Computed values

formula  symmetry  case  method  remark  result
diamond-cubic germanium  #227  vanadium interstitial, at the measured lattice, charge +2, spin 3/2, about Td symmetry, nucleus: Ge with 4 Ge at 2.44 Å, 5.02 Å from the atom with the most spin, mean of 4 alike  DD-PBE0 on HSE06 geometries  -  spin density integrated over the atom's Voronoi cell 0.014 electrons
wurtzite aluminium nitride  #186  complex formed by substitutional Hf on the Al site and substitutional Ti on the Al site (Hf_Al–Ti_Al), charge +1, spin 1/2, about Cs symmetry, nucleus: Ti with 4 N at 1.94 to 2.08 Å, part of the defect and with the most spin  DD-PBE0 on HSE06 geometries  -  spin density integrated over the atom's Voronoi cell 0.821 electrons
hafnium(IV) oxide  #29  complex formed by substitutional Mg on the Hf site and substitutional Ta on the Hf site (Mg_Hf–Ta_Hf), charge -2, spin 1/2, about C1 symmetry, nucleus: Hf with 7 O at 2.04 to 2.23 Å, 3.45 Å from the atom with the most spin  r2SCAN on HSE06 geometries  the electron may be partly the host's own  spin density integrated over the atom's Voronoi cell 0.009 electrons
diamond (carbon)  -  complex formed by substitutional N and substitutional Sn (N_C–Sn_C), charge 0, spin 1/2, about Cs symmetry, nucleus: C with 4 C at 1.53 to 1.55 Å, 2.35 Å from the atom with the most spin  r2SCAN on HSE06 geometries  -  spin density integrated over the atom's Voronoi cell 0.013 electrons
zinc-blende SiGe  F-43m  Sn on Ge's site next to interstitial H, an ordered alloy, charge 0, spin 1/2, about C3v symmetry, nucleus: Sn with 4 Si at 2.55 to 2.85 Å, part of the defect and with the most spin  DD-PBE0 on HSE06 geometries  this charge is never the stable one; sensitive to the k-mesh  spin density integrated over the atom's Voronoi cell 0.189 electrons
3C-gallium monophosphide  -  complex formed by substitutional Zn on the Ga site and a H interstitial (Zn_Ga–H_i), charge -1, spin 1/2, about Cs symmetry, nucleus: Ga with 4 P at 2.37 to 2.58 Å, with the most spin  DD-PBE0 on HSE06 geometries  this charge is never the stable one  spin density integrated over the atom's Voronoi cell 0.249 electrons
4H-carborundum  -  complex formed by substitutional S on the C site and a N interstitial (S_C–N_i), 4H polytype, charge 0, spin 1/2, on the hexagonal site of C, about C1 symmetry, nucleus: Si with 3 C at 1.84 to 1.88 Å, 1 S at 2.14 Å and 1 Si at 2.63 Å, with the most spin  r2SCAN on HSE06 geometries  this charge is never the stable one  spin density integrated over the atom's Voronoi cell 0.251 electrons
monoclinic zirconium(IV) oxide  #14  complex formed by substitutional Cl on the O site and substitutional Hf on the Zr site (Cl_O–Hf_Zr), charge 0, spin 1/2, on the O site with 3 Zr at a mean 2.09 Å, about C1 symmetry, nucleus: Zr with 7 O at 2.06 to 2.29 Å, 5.58 Å from the atom with the most spin  hybrid DFT (HSE06)  -  spin density integrated over the atom's Voronoi cell 0.004 electrons; s-orbital spin population in the atom's PAW sphere 0.001 electrons; d-orbital spin population in the atom's PAW sphere 0.003 electrons